Calculated properties

InAg₂Au (100) surface in I4̄m2, 8.3 Å film; HISS; calculated band gap: 0.00 eV
Al₂RhLa, (001) thin film, about 11 Å thick (on the ordered crystal's own axes), with Ga for the outermost Al; HSE06; calculated band gap: 0.00 eV
PdAg8 in I4/mmm, (100) surface, 8.6 Å film; HISS; calculated band gap: 0.00 eV
hexagonal C40 TiSi₂ (0001) surface, 10.9 Å film; HSE03; calculated band gap: 0.00 eV; vs measured: bulk TiSi2 (ε): band gap 0 eV (metallic, no gap)